According to DFT (r2SCAN), Tc2 Tl1 Zr3 (P4/mmm) has a bulk modulus B0 of 139 GPa.
At the DFT (r2SCAN) level, Ba2 O5 Sc2 (Ima2) (element: O) shows an O vacancy formation energy E_vac at the surface of 4.77 eV.
At the r2SCAN+rVV10 level, NiSi8As8S7 (P1) shows a formation energy per atom of -0.25 eV/atom.
According to r2SCAN+rVV10, Al1 Ga1 Sb2 (R3m) has a formation energy per atom of -0.22 eV/atom.
At the r2SCAN+rVV10 level, Sb1 Si1 Te3 (R-3) shows an exfoliation energy (E_exf) of 17.1 meV/Å², a single-layer E_vac − E_VBM (E_vac − EF for a metal) of 5.126 eV, a net sheet magnetisation of a free-standing layer of 0 μB per nm², a calculated minimum vertical gap of the isolated monolayer minus its band gap of 0.24 eV and a calculated bandgap difference ΔEg (isolated layer minus bulk crystal) of 0.61 eV.
According to HSE06+D3, Bi2 In4 Te9 (P21/m) has a calculated smallest direct band-gap energy Eg,dir of 1.00 eV, a calculated E_gap with SO coupling of 0.69 eV, a ρ_calc of 7.09 g/cm3 and a decomposition energy (negative if stable) of 42 meV atom⁻¹.
According to the study of a defect (r2SCAN, against HSE06's band edges), a F interstitial defect (F_i) in dolomite-type CaSn(BO3)2 has an E_form (mid-gap Fermi level, growth conditions favoring the defect) of 1.81 eV and a fluorine interstitial defect formation energy relative to the pure element, with the Fermi level at midgap of -1.19 eV.
According to the study of a defect (r2SCAN+rVV10, against HSE06's band edges), a Ni interstitial defect (Ni_i) in Ag2 S1 Sn1 Te2 (Cmc21) has an E_form (mid-gap Fermi level, growth conditions favoring the defect) of 1.59 eV and an energy to form the interstitial from its elemental reservoir at a mid-gap Fermi level of 0.76 eV.
At the DFT (r2SCAN) level, As1 Ni1 Zr1(210) (Pnma) (no spin) shows a surface energy σ of 1.37 J/m².
According to RPA, on RPBE's structures, Er1 Sn1 Zr2(010) (Cmcm) (sites: 2) has a RPA adsorption energy of CO of -2.88 eV.
At the G0W0 with spin-orbit coupling level, La2 Sr1 Te4 (I-42d) shows a calculated band gap of 2.03 eV.
According to r2SCAN+rVV10, Ge1 Sn3 (P-4m2) has a mean atomic volume of 31.6 Å³/atom.
At the r2SCAN+D4 level, I3 Te1 Zn2 (P21/c) shows a mean atomic volume of 35.5 Å³/atom.
According to DFT (r2SCAN), Ag8 As1 Cd16 Ga7 S32(010) (Cm) has a surface energy σ of 0.36 J/m².
According to DFT (PBEsol), As1 C1 Hf2 (P63/mmc) has a bulk modulus B0 of 180 GPa.
At the DFT (LDA) level, C5 Ti6(131) (C2/m) shows a surface energy σ of 2.27 J/m².